DFT results

## Pca2_1 ZrO2:(Y,Ga) with 3.12% Y and 3.12% Ga on the cation sublattice and 1.56% charge-compensating V_O on the O sublattice, unstressed, a single quasi-random Zr30YGaO63 supercell, uniform P reversal in which polar and spacer layers trade places
HSE06 on r2SCAN+rVV10 geometries results
remark: not checked against measurements
polarization reversal barrier: 27.4 meV per formula unit